First-principles data

Task: estimate the r²SCAN result for Cs4CaMg3F12 (R-3m, #166).
Answer: electrons per atom (filled shells, Cs 5p) 5.9, band centre from the valence band top (filled shells, Cs 5p) -4.29 eV, electrons per atom (filled shells, F 2p) 5.8 and band centre from the valence band top (filled shells, F 2p) -0.97 eV

Task: estimate the r²SCAN+rVV10 result for C16H28CoN10O10 (P-1, #2).
Answer: electrons per atom (filled shells, Co 3d) 7.2, band centre from the valence band top (filled shells, Co 3d) -1.79 eV, electrons per atom (filled shells, C 2p) 2.6, band centre from the valence band top (filled shells, C 2p) -6.66 eV, electrons per atom (filled shells, O 2p) 4.9 and band centre from the valence band top (filled shells, O 2p) -5.26 eV

Q: What does r²SCAN give for Ce2Ac2O7 (Fd-3m)?
A: The electrons per atom (filled shells, Ac 5f) is 0.4, the band centre from the valence band top (filled shells, Ac 5f) is -1.07 eV, the electrons per atom (filled shells, O 2p) is 4.7 and the band centre from the valence band top (filled shells, O 2p) is -1.29 eV.

Q: What does r²SCAN give for ScFeRh2 (P4/mmm, #123)?
A: The electrons per atom (filled shells, Sc 3d) is 1.9, the band centre from the Fermi level (filled shells, Sc 3d) is -3.02 eV, the electrons per atom (filled shells, Fe 3d) is 6.3, the band centre from the Fermi level (filled shells, Fe 3d) is -4.03 eV, the electrons per atom (filled shells, Rh 4d) is 8.4 and the band centre from the Fermi level (filled shells, Rh 4d) is -2.88 eV.

Task: estimate the r²SCAN+rVV10 result for FrAmS2 (R-3m, #166).
Answer: electrons per atom (filled shells, Am 6d) 1.9, electrons per atom (filled shells, Am 5f) 6.4, band centre from the Fermi level (filled shells, Am 5f) -0.96 eV, electrons per atom (filled shells, S 3p) 4.7 and band centre from the Fermi level (filled shells, S 3p) -2.51 eV

Task: estimate the r²SCAN result for YFeCoSi2 (I-4m2, #119).
Answer: electrons per atom (filled shells, Si 3p) 3.0 and band centre from the Fermi level (filled shells, Si 3p) -3.51 eV

Task: estimate the r²SCAN result for La2Pd5Ga4 (Fmmm, #69).
Answer: electrons per atom (filled shells, La 5d) 1.9, band centre from the Fermi level (filled shells, La 5d) -2.71 eV, electrons per atom (filled shells, La 4f) 0.2, band centre from the Fermi level (filled shells, La 4f) -2.00 eV, electrons per atom (filled shells, Pd 4d) 9.2 and band centre from the Fermi level (filled shells, Pd 4d) -3.58 eV

Q: What does r²SCAN+rVV10 give for NaAgCl5 (C2/c, #15)?
A: The electrons per atom (filled shells, Ag 4d) is 9.5, the band centre from the Fermi level (filled shells, Ag 4d) is -3.70 eV, the electrons per atom (filled shells, Cl 3p) is 5.3 and the band centre from the Fermi level (filled shells, Cl 3p) is -2.74 eV.